Calculations on the (110) surface of RuNiCu3 [I4mm] (5.3 Å film) with MACE-MPA-0 (machine-learned potential) yield a surface energy of 1.71 J/m².
Calculations on the (010) facet of orthorhombic PtSi [Pnma] (3.6 Å thick) with GGA-PBEsol yield a surface energy of 1.55 J/m².
Calculations on the (11-20) surface of VSiC2 [R3m] (7.7 Å film) with GGA-PBE (remark: doubtful: it includes the strain energy of another functional's geometry) yield a surface energy of 2.19 J/m².
Experiment gives SiO2 (quartz, P3121) a mean surface energy of 0.78 J/m² (powder). Calculations on the (0001) facet of α-quartz SiO2 [P3_221] (5.5 Å thick) with non-SCC DFTB (tight binding) yield a surface energy of 1.60 J/m².
With GGA-PBEsol, we obtain for the (010) facet of monoclinic Al2Ga3AsSb4 [Cm] (8.6 Å thick) a surface energy of 0.58 J/m².
With GGA-PBEsol, we obtain for the (110) facet of half-Heusler PtYSb (6.9 Å thick) a surface energy of 1.31 J/m².
Calculations on the (111) facet of cuprite Cu2O (5.0 Å thick) with PET-OMAD-S (machine-learned potential) yield a surface energy of 0.86 J/m².
Calculations on the (010) facet of orthorhombic Ni2Pd3PtSi3 [Amm2] (5.3 Å thick) with r²SCAN yield a surface energy of 1.98 J/m².
Calculations on the (010) facet of monoclinic NbTaAsP [Pc] (14.3 Å thick) with GGA-PBEsol yield a surface energy of 2.26 J/m².
With GGA-PBE, we obtain for the (100) facet of beta-PdBi2 (8.4 Å thick) a surface energy of 0.52 J/m².
Calculations on the (11-20) surface of SrCdZnAs2 [P3m1] (8.6 Å film) with PET-OMAD-S (machine-learned potential) yield a surface energy of 0.61 J/m².
Calculations on the (101) facet of L10 FeNi [P4/mmm] (6.2 Å thick) with PET-OMat-S (machine-learned potential) yield a surface energy of 2.16 J/m².